formula; case; theory; remark; shortest bond length Si-Ni [Å]; longest bond length Si-Ni [Å]; bond length Si-Si [Å]; bond length Si-W (to the adsorbate) [Å]
pristine (010) facet of Pnma NiSi (smallest lattice constant b); "surface Si atom (bonded to 4 Ni and Si, and to W of the adsorbate; 0.1 Å above the adsorbate-free surface's top heavy atom) beside reacted WF6 (split into F5W (on Si) and F (on Si)), θ = 0.89 nm⁻²"; r2SCAN+rVV10; "the thin slab distorts; the surface is metastable, as it has a lower form; other products may be lower"; 2.24; 2.40; 2.50; 2.52